{"compound": "Ba₂La₄FeCo", "space_group": "R3m", "system": "1 + 1 superlattice", "method": "HSE06", "formation energy [eV per atom]": 0.34}
{"compound": "Cs₂KCu₃AsP", "space_group": "R3m", "method": "GGA-PBEsol", "formation energy [eV per atom]": -0.23}
{"compound": "YPd₂SiP", "space_group": "I4mm", "method": "HSE06", "remark": "doubtful: it includes the strain energy of another functional's geometry", "formation energy [eV per atom]": -1.15}
{"compound": "MoFeIr2", "space_group": "P4/mmm", "method": "HSE06", "formation energy [eV per atom]": 0.16}
{"compound": "PdPtNi₂Ge₂", "space_group": "P4mm", "system": "1 + 1 superlattice", "method": "LDA", "remark": "doubtful: it includes the strain energy of another functional's geometry", "formation energy [eV per atom]": -0.46}
{"compound": "TaCoNiAl", "space_group": "F4̄3m", "system": "1 + 1 superlattice", "method": "LDA", "formation energy [eV per atom]": -0.48}
{"compound": "Ag₂SnAsP", "space_group": "P2/m", "system": "1 + 1 superlattice", "method": "OFR2", "remark": "doubtful: it includes the strain energy of another functional's geometry", "formation energy [eV per atom]": 0.11}
{"compound": "TiNiPt₂AlGa", "space_group": "Pmm2", "system": "1 + 1 superlattice", "method": "GGA-PBEsol", "formation energy [eV per atom]": -0.68}
{"compound": "Pb₂Mg₂Sn₂Te₃Se₃", "space_group": "Pc", "system": "2 + 2 superlattice", "method": "rMS-RPBEl", "remark": "doubtful: it includes the strain energy of another functional's geometry", "formation energy [eV per atom]": -0.54}
{"compound": "rhenium ditelluride", "space_group": "P6₃/mmc", "method": "LDA", "remark": "doubtful: it includes the strain energy of another functional's geometry", "formation energy [eV per atom]": 0.20}
{"compound": "AlGaSe₂Te", "space_group": "R3m", "method": "optPBE-vdW", "remark": "doubtful: it includes the strain energy of another functional's geometry", "formation energy [eV per atom]": -0.54}
{"compound": "SrPt₂SnSi", "space_group": "P4/nmm", "method": "r²SCAN", "formation energy [eV per atom]": -0.93}
{"compound": "Na₂SrCaSb₂", "space_group": "P4̄m2", "system": "2 + 2 superlattice", "method": "GGA-PBEsol", "formation energy [eV per atom]": -0.76}
{"compound": "LaAu₄In", "space_group": "F4̄3m", "method": "HSE06", "formation energy [eV per atom]": -0.53}
{"compound": "Ta₂NiRh", "space_group": "Pmm2", "system": "1 + 1 superlattice", "method": "LDA", "remark": "doubtful: it includes the strain energy of another functional's geometry", "formation energy [eV per atom]": -0.28}
{"compound": "KHSO3", "space_group": "P-1", "method": "revTPSS", "remark": "doubtful: it includes the strain energy of another functional's geometry", "formation energy [eV per atom]": -1.35}
{"compound": "Ta₆RhSb", "space_group": "P4̄m2", "system": "2 + 2 superlattice", "method": "GGA-PBEsol", "formation energy [eV per atom]": -0.20}
{"compound": "Ti₂SnP", "space_group": "P6₃/mmc", "method": "TPSS", "remark": "doubtful: it includes the strain energy of another functional's geometry", "formation energy [eV per atom]": -0.84}
{"compound": "BaSrGaNbO6", "space_group": "F-43m", "system": "1 + 1 superlattice", "method": "r²SCAN", "formation energy [eV per atom]": -3.00}
{"compound": "TiPtIn", "space_group": "P6₃/mmc", "method": "rMS-RPBEl", "remark": "doubtful: it includes the strain energy of another functional's geometry", "formation energy [eV per atom]": -0.62}
{"compound": "TaZrInGa", "space_group": "P4mm", "method": "r²SCAN", "formation energy [eV per atom]": -0.25}
{"compound": "TiNi2Si2", "space_group": "I4/mmm", "method": "LDA", "remark": "doubtful: it includes the strain energy of another functional's geometry", "formation energy [eV per atom]": -0.71}
{"compound": "FeRuSi₄", "space_group": "Pmma", "system": "2 + 2 superlattice", "method": "GGA-PBEsol", "formation energy [eV per atom]": -0.48}
{"compound": "HfTiS4", "space_group": "P-6m2", "system": "1 + 1 superlattice", "method": "rev-vdW-DF2", "formation energy [eV per atom]": -1.40}